Computed values

compound & symmetry & case & experiment & theory & remark & magnetization M [μB/atom] \\
\hline
Fe7 Pb1 & I4/mmm & - & - & DFT (r2SCAN) & - & 2.33 \\
Ag2 Mn1 & Pnma & - & - & DFT (r2SCAN) & - & 0.00 \\
Cr5 Fe3 Mn3 Si5 & R3m & +3% biaxial strain in the (0001) plane, other dimensions held & - & DFT (r2SCAN) & doubtful & 1.43 \\
CoPd & R-3m & - & CoPd (phase not stated): saturation moment per atom 1.16 μB & DFT (LDA) & - & 1.06 \\
Al1 Co3 Ru3 & R3m & - & - & DFT (PBEsol) & not the ground state & 0.53 \\
Co2 Ni3 Pt1 & P3m1 & -3.6% biaxial strain in the (0001) plane, other dimensions held & - & DFT (PBEsol) & - & 0.89 \\
Co3SiGe2 & P-3m1 & - & - & PBEsol+SOC & - & 0.31 \\
Gd1 N1 Sc2 Zn1 & P4/mmm & at 7.5 GPa & - & PBEsol+SOC & - & 1.47 \\
PdFe6 & C2/m & - & - & DFT (PBEsol) & - & 2.28 \\
Cr1 Hf2 Ir1 & P4/mmm & - & - & hybrid DFT (HSE06) & - & 0.24 \\
ordered Zr2.5Ti1.5CoAg3 & I4mm & at 2.5 GPa & - & DFT (PBEsol) & - & 0.09 \\
Au5 Co1 Fe1 Pt1 & Pmm2 & - & - & DFT (r2SCAN) & - & 0.66 \\
ordered Cs1.5Rb0.5IrClBr5 & Pmm2 & - & - & DFT (r2SCAN) & - & 0.11 \\
Ti3VSe3Te5 & P3m1 & - & - & hybrid DFT (HSE06) & - & 0.08 \\
Cu3 Ni2 & Immm & - & - & DFT (r2SCAN) & - & 0.18 \\
Mg2 Mn1 O6 Te1 & P1 & spins up-up-down & - & hybrid DFT (HSE06) & - & 0.17 \\